formula	symmetry	theory	result
CdAl2Te3Se	P1	r2SCAN+rVV10	field gradient Vzz (Cd) -2.00 ×10²¹ V/m²; field gradient's asymmetry (Cd) 0.87; field gradient Vzz (Se) -14.3 ×10²¹ V/m²; field gradient's asymmetry (Se) 0.47
ordered Sr0.5Ca0.5O2	C2, #5	r2SCAN	bulk over shear modulus 2.18; longitudinal sound speed 6.00 km/s; transverse sound speed 3.20 km/s; mean sound speed 3.58 km/s; Debye temperature 443 K; minimum lattice thermal conductivity 1.2 W/(m K)
BiMn2ScO6	R3	r2SCAN+U	electron effective mass 1.50 m_e
GdYb(PO4)2	I-4m2, #119	r2SCAN	nearest neighbours (P–O) 1.54 Å; nearest neighbours (Yb–O) 2.31 Å; nearest neighbours (Gd–O) 2.33 Å
NaFe(SO4)2	C2/m, #12	r2SCAN+U	mean Bader charge (Na) 0.92 e; mean Bader charge (Fe) 2.07 e; mean Bader charge (S) 4.10 e; mean Bader charge (O) -1.40 e
BiRh2Se2	P21/m, #11	r2SCAN	nearest neighbours (Rh–Se) 2.45 Å; nearest neighbours (Bi–Rh) 2.73 Å
CrTiGeO6	P42nm, #102	r2SCAN+U shifted to the HSE06 gap	refractive index at long wavelengths 2.47; electronic permittivity 6.09; refractive index at 589 nm 3.06; birefringence at long wavelengths 0.065; birefringence at 589 nm 0.133; onset of direct absorption at 1 per μm 2.10 eV
La3RhAg	P-1, #2	r2SCAN	mean Bader basin volume (La) 27.7 Å³; mean Bader basin volume (Rh) 28.9 Å³; mean Bader basin volume (Ag) 34.4 Å³
Sc6SeO12	R-3	r2SCAN	energy above hull 2 meV/atom; cohesive energy 6.40 eV/atom; density 4.32 g/cm³
ordered Hf0.25Ti0.75P	P3m1, #156	r2SCAN	field gradient Vzz (Hf) -7.08 ×10²¹ V/m²; field gradient's asymmetry (Hf) 0.00; quadrupole coupling size (Hf) 577 MHz; highest NQR line (Hf) 124 MHz
KCe3Br8	C2/m, #12	r2SCAN+U	hole mass (along b) 8.0 m_e
CsCoCrF6	C2/m, #12	r2SCAN+U	mean spins with what they induce (Co) 3 μB